DFT results

* HfPt2Cu (I4/mmm): r2SCAN meta-GGA (remark: without LO-TO splitting) highest zone-center phonon frequency 173 cm-1
* Al2Se3 (dialuminum triselenide) (Cc), ε_biax = +1% in the (001) plane: r2SCAN meta-GGA (remark: without LO-TO splitting) highest zone-center phonon frequency 422 cm-1
* AsGe2Ti3Zr3 (P-62m), ε_biax = +1% in the (0001) plane: DFT (PBEsol) (remark: without LO-TO splitting) highest zone-center phonon frequency 308 cm-1
* ScPtGa (P63/mmc): r2SCAN meta-GGA (remark: without LO-TO splitting) highest zone-center phonon frequency 281 cm-1
* Ca2LuS3 (P-3m1): optB88-vdW (remark: without LO-TO splitting) highest zone-center phonon frequency 311 cm-1
* beta-tellurium(VI) oxide, ε_biax = -2% in the (0001) plane: DFT (PBEsol) (remark: without LO-TO splitting) highest zone-center phonon frequency 801 cm-1
* PbO (plumbous oxide) (I4/m), strained +2.4% in shear between [100] and [001]: r2SCAN+rVV10 (remark: without LO-TO splitting) highest zone-center phonon frequency 531 cm-1
* As4MgSn2Zn (Pc): r2SCAN meta-GGA (remark: without LO-TO splitting) highest zone-center phonon frequency 297 cm-1
* AtH2Na3 (I4/mmm), ε_biax = -2% in the (001) plane: r2SCAN meta-GGA (remark: without LO-TO splitting) highest zone-center phonon frequency 773 cm-1
* Ta2W (P4/nmm): EAM (force field) (remark: without LO-TO splitting) highest zone-center phonon frequency 163 cm-1
* Cd2HgS2Te (I-4m2): DFT-LDA (remark: without LO-TO splitting) highest zone-center phonon frequency 268 cm-1
* NbSiP (P4/nmm), +1.5% shear strain between [001] and [110]: r2SCAN meta-GGA (remark: without LO-TO splitting) highest zone-center phonon frequency 458 cm-1